First-principles data

crystal, symmetry, functional, result
VCaF6, "P-1, no. 2", r2SCAN+U, mean phonon frequency (Ca) 221 cm-1; mean phonon frequency (V) 372 cm-1; mean phonon frequency (F) 279 cm-1
Ba2SiN2, "Cmce, no. 64", r²SCAN, mean phonon frequency (Ba) 89 cm-1; mean phonon frequency (Si) 343 cm-1; mean phonon frequency (N) 377 cm-1